{"formula": "pristine TiN(100)", "case": "reaction LaCp3 → C15H14La* + H* (by C-H scission, on the surface's metal atoms; LaCp3 = tris(cyclopentadienyl)lanthanum), in-plane cell area 1.16 nm²", "xc": "RPBE//r²SCAN+rVV10", "remark": "r2SCAN+rVV10 missed its lab check on barriers", "activation barrier (from the adsorbed state) [eV]": 1.15, "transition-state energy (relative to the separated reactants) [eV]": 2.04}
{"formula": "clean Ru(0001)", "case": "reaction RuCpEt(CO)2 → Ru(C5H5)Et(CO)* + CO* (RuCpEt(CO)2 = dicarbonyl(cyclopentadienyl)(ethyl)ruthenium) at a full inhibitor layer of butanethiol (bound by BuSH → C4H9S* + ½ H2; 5.7 per nm²), less one molecule per cell,, A = 1.57 nm², P = 10 Pa", "xc": "transition-state theory on rev-vdW-DF2//r²SCAN+rVV10", "remark": "not checked against measurements; from a constrained structure, not a true saddle; the inhibitors move aside, over an unknown barrier; the top may be a constrained point on the way into the layer; with estimated vibrations", "log10 of the net rate per site in s⁻¹, ignoring competing reactions (150 °C)": -16.5, "log10 of the net rate per site in s⁻¹, ignoring competing reactions (250 °C)": -13.8}
{"formula": "a-SiO₂ with an OH site density of 4.1 sites/nm²", "case": "MoO2Cl2 adsorbed on a full inhibitor layer of benzoic acid (bound by PhCOOH + OH* → C7H5O2* + H2O; 3.4 per nm²), less one molecule per cell,, A = 1.45 nm², P = 10 Pa", "xc": "transition-state theory on optB88-vdW//r²SCAN+rVV10", "remark": "not checked against measurements; one patch of a glass that a learned potential made; the slab has a lower form; with estimated vibrations", "log10 of the equilibrium fractional coverage by the intact molecule, ignoring reactions (400 °C)": -6.4}
{"formula": "hydroxylated hexagonal La2O3(0001), with 10.0 OH per nm²", "case": "MoCl5 adsorbed on a full inhibitor layer of butanethiol (bound by BuSH + OH* → C4H9S* + H2O; 5.8 per nm²), less one molecule per cell,, 1.20 nm² cell, gas at 10 Pa", "xc": "transition-state theory on r²SCAN+rVV10", "remark": "not checked against measurements; the slab has a lower form; the surface has many forms, and lower ones may exist; with estimated vibrations", "log10 of the equilibrium fractional coverage by the intact molecule, ignoring reactions (400 °C)": -7.3}